{"compound": "amorphous Ga-Zn-O with Ga:Zn = 1:5", "system": "Zn atom (bonded to 3 O and 1 H; to 4 O without the defect; 1.70 Å from the defect) at interstitial H (charge -1; as H on metal; nearest metals Zn at 1.6 Å, Zn at 1.7 Å, Zn at 2.4 Å, Zn at 2.4 Å and Zn at 3.0 Å)", "method": "DFT-r2SCAN", "remark": "such values missed their lab check; a learned potential made the glass; usually not the lowest form at this charge", "zinc-67 quadrupolar coupling C_Q [MHz]": 13.7, "asymmetry ηQ of the quadrupole coupling tensor": 0.15}
{"compound": "In-Ga-Zn oxide (amorphous, 3:2:1 metal atomic ratio)", "system": "O atom (neighbours Zn at 1.98 Å (which has 4 O), In at 2.11 Å (6 O), In at 2.12 Å (5 O), Zn at 2.21 Å (5 O)), defect-free, quenched sample 6, 1 eV broadening, energy scale calibrated to ZnO's measured peak", "method": "r²SCAN with a full core hole", "remark": "such values missed their lab check; a learned potential made the glass", "O K-edge absorption onset at a cross section of 0.25 Mb [eV]": 531.28, "centroid energy of the O K-edge absorption spectrum between 528 and 548 eV [eV]": 538.54, "energy of the 1st of 4 peaks in the oxygen K-edge X-ray absorption spectrum [eV]": 532.6, "photon energy of O K-edge absorption peak 2 of 4 [eV]": 537.7, "photon energy at the 3rd of 4 O K-edge absorption maxima [eV]": 541.8, "O K-edge NEXAFS peak position (4th of 4) [eV]": 543.8}
{"compound": "[Pd(NO3)(H2O)3]⁺(aq) + NO3⁻(aq) ⇌ [Pd(NO3)2(H2O)2](aq) + H2O", "system": "ligand, in any protonation state: nitrate", "method": "PBE0-D3(BJ)/SMD//B3LYP-D4 with 12 explicit outer waters", "remark": "the same calculation in ωB97M-V/SMD missed its lab check; the method's mean absolute error on like measurements is 3.3 log units", "log₁₀ K_bind (25 °C)": 1.8}
{"compound": "a single Ti adatom on W(100)", "method": "transition-state theory on PBEsol with r²SCAN+rVV10's prefactor", "remark": "the same calculation in r2SCAN+rVV10 missed its lab check on barriers", "per-path rate constant for hopping in the lowest-barrier direction at 25 °C [s⁻¹]": 5.5e-07, "per-path rate constant for hopping in the lowest-barrier direction at 100 °C [s⁻¹]": 0.0037, "per-path rate constant for hopping in the lowest-barrier direction at 250 °C [s⁻¹]": 84, "per-path rate constant for hopping in the lowest-barrier direction at 400 °C [s⁻¹]": 22000}
{"compound": "gas-phase dissociative electron attachment e⁻ + MgCp(NHMe) → Mg(NHMe) + Cp⁻", "method": "CCSD(T)//ωB97X-D3(BJ)", "remark": "not checked against measurements", "thermochemical reaction threshold ΔE(0 K) [eV]": 1.83}
{"compound": "an intermediate of the gas-phase reaction Hf(CH3)2Cp2 + Si(OH)3(Si(OH)3) → Hf(Si(OH)3)(CH3)Cp2 + Si(OH)3(CH3)", "system": "singlet, whose only reacting bonds are the old Si-Si and the new Si-C; second reactant: a molecular model of an oxygen vacancy, which is an Si-Si bond; surface modeled: silica", "method": "ωB97X-D3(BJ)", "Si-C bond distance (bond that forms during the reaction) [Å]": 1.88, "MBO(Si–C) for the bond formed during the reaction": 1.17}
{"compound": "InGaZnO4", "system": "recoiling O atom, layered, Ga/Zn-ordered structure, axes b < a < c, bonded to 2 Ga and 2 Zn, 182-atom cell at 0 K, kicked along [-0.03 -1 -0.16], 44° from pointing at a bonded neighbour, on a line that passes 0.7 Å from the Ga atom 3.9 Å ahead, one trajectory after a recoil of 17.2 eV", "method": "RPBE on r²SCAN geometries", "remark": "not checked against measurements; may be off, as a trajectory didn't conserve energy well; may depend on the k-points and the cell's size", "max. PE over trajectory frames (perfect lattice taken as zero) [eV]": 12.22}
{"compound": "the reaction SiClI2* → SiClI* + I* on Si-terminated Mo5Si3(110)", "method": "rev-vdW-DF2", "remark": "not checked against measurements", "reaction energy at infinite separation of the adsorbed species [eV]": -0.96}
{"compound": "O2 adsorbate on a GaN(10-10) slab whose top Ga each carry one F and whose top N each carry one H", "system": "coverage 1.01 per nm², intact", "method": "r²SCAN+rVV10", "remark": "at best metastable, as a reacted form is lower in r2SCAN+rVV10", "net QTAIM charge of the adsorbate [e]": 0.00, "shift in the local vacuum level above the surface upon adsorption [eV]": -0.15, "absolute Hirshfeld spin moment of the adsorbate [μ_B]": 1.97}
{"compound": "gaseous C(OH)2", "system": "name: dihydroxocarbon", "method": "B2GP-PLYP-D3(BJ)//ωB97X-D3(BJ)", "remark": "not checked against measurements; this method's vertical and adiabatic electronic energies are in an impossible order, so at least one is poor", "adiabatic electron affinity (anion is a weakly bound complex of fragments) [eV]": 1.65, "anion vertical detachment energy (anion consists of loosely bound fragments) [eV]": 1.14}
{"compound": "tetragonal hafnium silicate (HfSiO4)", "space_group": "I4_1/amd", "system": "pair made of P substituting for Si and Ti substituting for Hf, charge -1, spin 1, about Cs symmetry, nucleus: Ti with 7 O at 2.13 to 2.46 Å, part of the defect and with the most spin", "method": "PBEsol on HSE06 geometries", "remark": "transition-metal guests' couplings missed their lab check; the orbital term is left out, and may be large", "A_dip(⁴⁷Ti) (A∥ = A_iso + 2A_dip) [MHz]": -6.11}
{"compound": "phosphosilicate glass with one P to eight Si (modelled as Si32P4O74)", "system": "reaction Si-O + H2S → Si-SH + H-O of one molecule with one Si-O bond, at one 1.62 Å bond picked for a low transition state, with the attacked Si bonded to 4 O, and the leaving O to 2 Si at an angle of 132° to the bond", "method": "r²SCAN on r²SCAN+rVV10 geometries", "remark": "not checked against measurements; the glass is a bond-switching model", "insertion energy of the intact molecule from the gas phase to a site beside the bond in the empty glass [eV]": 0.13}
{"compound": "solid Cu(C5H2F7N2)2 (C5H2F7N2 has SMILES N=C(C(F)=C([NH-])C(F)(F)F)C(F)(F)F)", "system": "molecular crystal, space group P-1, 4 formula units per primitive cell", "method": "rev-vdW-DF2", "wavenumber of the lowest-lying optical phonon at the Brillouin zone center [cm⁻¹]": 18}
{"compound": "single N adatom on a clean WC(0001) slab terminated by W", "method": "r²SCAN+rVV10", "remark": "this method missed its lab check on barriers", "lowest-barrier direction's hop activation energy [eV]": 1.010}
{"compound": "N dangling bond plus added H (two Si back-bonds) near the Si3N4/Al0.25Ga0.75N polar-face interfaces", "system": "3.3 Å into the amorphous Si3N4 from interface 1, the metal face, (0001), of Al0.25Ga0.75N against Si3N4", "method": "HISS", "remark": "one site in one model; the defect moves or rebonds away from this site; a lower structure may be missing; not checked against measurements", "binding energy relative to an isolated H atom with the Fermi level at midgap of Al0.25Ga0.75N (positive = bound) [eV]": 3.85, "energy released on binding a free H atom with the Fermi level at the bottom of the Al0.25Ga0.75N conduction band [eV]": 1.54}
{"compound": "triclinic Ge4SSe3", "space_group": "P-1", "system": "Sn substituting for S, an ordered alloy", "method": "DFT-HSE06", "d_min(Sn–Ge), q = -1 [Å]": 2.69, "magnitude of the Sn displacement from its lattice site for defect charge -1 [Å]": 0.21, "d_min(Sn–Ge), q = -2 [Å]": 2.67, "magnitude of the Sn displacement from its lattice site for defect charge -2 [Å]": 0.15}